Calculated properties

With PET-OMAD-S (machine-learned potential), we obtain for a La2S5Sn(100) slab (#55) (4.0 Å film) a surface energy per unit area of 0.3 J/m^2.

With DFT (PBE), we obtain for a Ru2Zr(10-10) slab (#194) (8.9 Å film) (remark: doubtful: it includes the strain energy of another functional's geometry) a surface energy per unit area of 2.6 J/m^2.

Calculations on the (010) surface of CdCoF4 (Cmmm) (6.9 Å film) with MACE-MPA-0 (machine-learned potential) yield a surface energy per unit area of 0.4 J/m^2.

With DFT (PBE), we obtain for a BiLaSr(100) slab (#139) (4.9 Å film) a surface energy per unit area of 0.6 J/m^2.

Calculations on a rock salt scandium(III) nitride(001) slab (#225) (18.1 Å film) with PBE+D2 (remark: doubtful: it includes the strain energy of another functional's geometry) yield a surface energy per unit area of 1.6 J/m^2.

Calculations on the (010) surface of CoPtNi (Imm2) (9.1 Å film) with PET-OMat-S (machine-learned potential) yield a surface energy per unit area of 2.3 J/m^2.

Calculations on a CuNi2Sn(100) slab (#40) (6.4 Å film) with DFT (r2SCAN) (remark: doubtful: it includes the strain energy of another functional's geometry) yield a surface energy per unit area of 1.3 J/m^2.

Calculations on a wurtzite zinc monoselenide(11-20) slab (#186) (7.9 Å film) with DFT (PBEsol) yield a surface energy per unit area of 0.4 J/m^2. In experiments on ZnSe (F-43m), the surface energy is 0.6 J/m² ((110) face, fracture energy, fracture experiments).

Calculations on a marcasite iron ditelluride(001) slab (#58) (7.8 Å film) with DFT (PBE) (remark: doubtful) yield a surface energy per unit area of 0.9 J/m^2.

With MACE-MPA-0 (machine-learned potential), we obtain for a CuIr(11-20) slab (#187) (8.0 Å film) a surface energy per unit area of 2.1 J/m^2.

Calculations on a Mg4O5Zn(110) slab (#87) (18.9 Å film) with rigid-ion Morse (force field) yield a surface energy per unit area of 1.6 J/m^2.

Calculations on a CdO2Zn(11-20) slab (#156) (6.9 Å film) with MACE-MPA-0 (machine-learned potential) yield a surface energy per unit area of 0.6 J/m^2.